DFT results

formula & space group & case & observed & theory & remark & result \\
\hline
Ti2Ni2SiGe & P21/m & - & - & PBEsol & - & volume 13.1 Å³/atom \\
Cd$_6$TeS$_5$ & P31m & - & - & Stillinger-Weber (force field) & - & shear modulus (Hill average) 36.52 GPa; Young's modulus (Hill average) 90.44 GPa; elastic constant C11 108.3 GPa; elastic constant C12 34.58 GPa; elastic constant C13 30.03 GPa; elastic constant C33 112.2 GPa \\
Zn$_2$ScAl$_3$O$_8$ & Cm & - & - & r2SCAN & doubtful & hole mass (harmonic mean over directions) 2.095 m_e \\
CoAu$_2$Ga$_2$ & P3m1 & - & - & PET-OMat-S (machine-learned potential) & - & formation energy -0.07 eV/atom \\
Ti3Co2Cu & P4/mmm & - & - & rMS-RPBEl & - & density of states within about 0.2 eV of the Fermi level 1.182 states/eV per atom \\
Li$_3$NbO$_4$ (lithium orthoniobate) & I$\bar{4}$3m & - & - & PBEsol & - & calculated band gap 3.97 eV \\
K$_2$BiSbO$_4$ & C2 & - & - & r2SCAN & - & lattice constant a 7.890 Å; lattice constant b 8.101 Å; lattice constant c 5.787 Å; density 5.193 g/cm³; mean distance to the nearest neighbour 2.191 Å; β of the conventional cell 125.1 ° \\
Hf$_4$AlC$_2$Te & P$\bar{6}$m2 & - & - & PBEsol+SOC & - & density of states within about 0.2 eV of the Fermi level 0.213 states/eV per atom \\
HfWTi3C5 & R3m & - & - & PBEsol & - & calculated band gap 0.00 eV \\
ordered YSc$_{0.5}$Ga$_{0.5}$N$_2$ & C2/m & - & - & HSE06 & - & calculated band gap 1.60 eV \\
ZnBi$_2$O$_6$ & Pnnm & - & ZnBi2O6 (P42/mnm): optical gap 1.53 eV (diffuse reflectance) & HSE06 & - & calculated smallest direct gap 1.255 eV; median energy of the optical transitions 4.605 eV \\
Zr$_8$Co$_3$Cu & C222 & - & - & PBEsol & - & density of states within about 0.4 eV of the Fermi level 1.212 states/eV per atom \\
Na$_3$Mn$_2$BiO$_6$ & C2/m & under 10 GPa pressure & - & PBE0-1/3 & - & calculated smallest direct gap 3.847 eV; largest spin moment on one atom 3.752 μB \\
Ti$_4$GaSn & P$\bar{6}$m2 & - & - & r2SCAN & - & reflectance at 589 nm 53.48 %; refractive index at 589 nm 3.568; extinction coefficient at 589 nm 3.132; refractive index at 193 nm 2.085; extinction coefficient at 193 nm 2.346 \\
KSc$_2$I$_6$ & P$\bar{3}$1m & - & - & r2SCAN & - & calculated band gap 0.00 eV \\
Hf3PtSe7Te & P3m1 & - & - & r2SCAN+rVV10 & - & calculated band gap 0.18 eV \\